Within HSE06, Sb on Si's site next to interstitial C in diamond cubic Si in Fd-3m (charge 0, spin 1/2, about Cs symmetry, nucleus: Si with 1 C at 1.80 Å and 3 Si at 2.33 to 2.41 Å, 3.08 Å from the atom with the most spin) is found to have a net unpaired spin inside the atomic Voronoi polyhedron of 0.015 electrons, a s-orbital spin population in the atom's PAW sphere of 0.006 electrons, a local p-channel spin population (PAW-sphere projection) of 0.005 electrons and an integrated d spin density inside the atomic PAW sphere of 0.001 electrons.